DFT results

Calculations on spinel Yb2CdSe4 with r²SCAN+rVV10 yield a nearest neighbours (Cd–Se) of 2.64 Å and a nearest neighbours (Yb–Se) of 2.82 Å.
Calculations on Co3InGe2 [P6/mmm] with r2SCAN meta-GGA yield an absorption of a small sphere in water (400 to 700 nm) of 16 μm²/μm³ and an absorption of a small sphere in water (700 to 1350 nm) of 4.8 μm²/μm³.
With r2SCAN meta-GGA, we obtain for ZrTaNb [Imma] a reflectance (450 nm) of 65 %, a reflectance (550 nm) of 61 %, a reflectance (633 nm) of 57 % and a reflectance (650 nm) of 56 %.
Calculations on the 99Ru Mössbauer resonance in Nb2MnRu [P4/mmm] with r2SCAN meta-GGA yield an isomer shift against Ru metal (Ru) of 0.04 mm/s, a quadrupole coupling (Ru) of 0.03 mm/s, a field gradient Vzz (Ru) of 0.34 ×10²¹ V/m² and a field gradient's asymmetry (Ru) of 0.00.
Calculations on RbTlFeBr4 [P21] with r²SCAN+U+rVV10 shifted to the HSE06 gap yield a refractive index at long wavelengths of 1.87, an electronic permittivity of 3.51, a refractive index at 589 nm of 1.92, a birefringence at long wavelengths of 0.048, a birefringence at 589 nm of 0.055 and a Abbe number of 23.
With r²SCAN+rVV10, we obtain for Na3BaSr2Sb2As [Amm2] a calculated least direct gap of 1.40 eV and a calculated band gap with spin-orbit coupling of 1.32 eV.
With r2SCAN meta-GGA, we obtain for EuH2SiO4 [I-42d] an electrons per atom (filled shells, Eu 5d) of 0.7, a band centre from the valence band top (filled shells, Eu 5d) of -7.14 eV, an electrons per atom (filled shells, Eu 4f) of 7.0, a band centre from the valence band top (filled shells, Eu 4f) of -0.09 eV, an electrons per atom (filled shells, H 1s) of 0.4 and a band centre from the valence band top (filled shells, H 1s) of -11.03 eV.
Calculations on YNi4Cu [Cmmm] with r2SCAN meta-GGA yield a bulk modulus of 155 GPa.
Calculations on Sr2Zn3As2O2 [I4/mmm] with r2SCAN meta-GGA yield an electron effective mass of 0.25 electron masses.
With r2SCAN meta-GGA, we obtain for Mg4NiRh [I422] (remark: metallic, and in good metals electrons carry most of the heat) an electronic thermal conductivity by Wiedemann Franz at 300 K of 94 W/(m K), a bulk over shear modulus of 2.16, a longitudinal sound speed of 5.22 km/s, a transverse sound speed of 2.79 km/s, a mean sound speed of 3.12 km/s, a Debye temperature of 357 K and a minimum lattice thermal conductivity of 0.89 W/(m K).
Calculations on EuAuP [P63/mmc] with r²SCAN+U yield a mean spins with what they induce (Eu) of 7.01 μB.
Calculations on ScMgZn2 [Fm-3m] with r2SCAN meta-GGA yield a unscreened plasma energy of free electrons of 5.65 eV, a lowest plasmon of 13.01 eV, a plasmonic quality −ε1/ε2 at 633 nm of 0.22, a sunlight absorbed by an opaque piece of 41 %, a daylight through a 10 nm film of 36 % and a mean interband ε2 from 800 to 2500 nm of 23.
With r²SCAN+rVV10, we obtain for K3AlBr6 [Cmc21] a volume of 35.8 Å³ per atom.
With r2SCAN meta-GGA, we obtain for La2ZrRh4Ge3 [P-4m2] an electrons per atom (filled shells, Rh 4d) of 8.3, a band centre from the Fermi level (filled shells, Rh 4d) of -2.82 eV, an electrons per atom (filled shells, Ge 4s) of 1.3, a band centre from the Fermi level (filled shells, Ge 4s) of -9.24 eV, an electrons per atom (filled shells, Ge 4p) of 2.8 and a band centre from the Fermi level (filled shells, Ge 4p) of -3.33 eV.
With r2SCAN meta-GGA, we obtain for BaMg3Sn2 [C2/m] a resistivity times mean free path along worst axis of 78.7 ×10⁻¹⁶ Ω m².
With r2SCAN meta-GGA, we obtain for DyCr4Al8 [I4/mmm] a largest spin moment within a sphere without 4f moments of 2.89 μB and a best other order less best altermagnet of -205 meV per magnetic atom.
Calculations on Pd5ZnSi [P4/mmm] with r2SCAN meta-GGA yield a mean Bader charge (Pd) of -0.32 e, a mean Bader charge (Zn) of 0.56 e and a mean Bader charge (Si) of 1.04 e.
With r²SCAN+rVV10, we obtain for K3La2NpS6 [C2/m] an electrons per atom (filled shells, Np 5f) of 4.2, a band centre from the valence band top (filled shells, Np 5f) of -0.25 eV, an electrons per atom (filled shells, S 3p) of 4.9 and a band centre from the valence band top (filled shells, S 3p) of -2.63 eV.
With r²SCAN+rVV10, we obtain for HgCdAt4 [P-4m2] a mean Bader basin volume (Hg) of 29.9 Å³, a mean Bader basin volume (Cd) of 24.7 Å³ and a mean Bader basin volume (At) of 51.3 Å³.
Calculations on C20H16F2Ge [Cc] with r²SCAN+rVV10 yield an electrons per atom (filled shells, H 1s) of 0.7, a band centre from the valence band top (filled shells, H 1s) of -5.08 eV, an electrons per atom (filled shells, F 2p) of 5.3 and a band centre from the valence band top (filled shells, F 2p) of -5.46 eV.
With r²SCAN+rVV10, we obtain for In3Bi [I4/mmm] a mean Bader charge (In) of 0.09 e and a mean Bader charge (Bi) of -0.27 e.
Calculations on FeRh6Pt5 [Immm] with r2SCAN meta-GGA yield a sizes of spin moments (with spin-orbit coupling, Fe) of 3.43 μB.
Calculations on Cs2Zr(IO3)6 [R-3] with r2SCAN meta-GGA yield an electron density of states mass of 4.9 m_e, an effective density of conduction states at 300 K of 2.7e+20 per cm³, a distance to the next conduction band of 0.05 eV, a hole mass of 3.3 m_e, a hole density of states mass of 3.3 m_e and an effective density of valence states at 300 K of 1.5e+20 per cm³.
Calculations on FeTiWO6 [P42nm] with r²SCAN+U shifted to the HSE06 gap yield a refractive index at 589 nm (across c) of 2.75 and a refractive index at 589 nm (along c) of 2.87.